Calculated properties

| Formula | Symmetry | System | Method | Work function Φ [eV] |
|---|---|---|---|---|
| Pd$_2$AgBi | No. 225 | (110) slab | r2SCAN meta-GGA | 4.50 |
| CuPtSbS$_2$ | No. 62 | (101) slab | r²SCAN+rVV10 | 5.40 |
| Fe$_5$CoGa$_2$ | No. 115 | (112) slab | r2SCAN meta-GGA | 4.69 |
| RuRh$_2$ | No. 139 | (102) slab | r2SCAN meta-GGA | 4.87 |
| epsilon-Cu3Sn | Cmcm | (010) surface | r2SCAN meta-GGA | 4.55 |
| V$_3$Si$_2$ | No. 127 | (211) slab | DFT (PBEsol) | 4.54 |
| Sc$_3$Sn$_7$ | No. 65 | (151) slab | r2SCAN meta-GGA | 4.09 |
| Sc$_2$TiN$_3$ | No. 139 | (110) slab | r2SCAN meta-GGA | 2.41 |
| LaNi4Pt | Cmmm | (131) surface | r2SCAN meta-GGA | 3.92 |
| Zr$_5$N$_2$ | No. 15 | (201) slab | r²SCAN+rVV10 | 3.03 |
| Hf5TiN6 | C2/m | (10-1) surface | r2SCAN meta-GGA | 2.18 |
| BaPd$_3$Au$_2$ | No. 191 | (10$\bar{1}$1) slab | r2SCAN meta-GGA | 4.20 |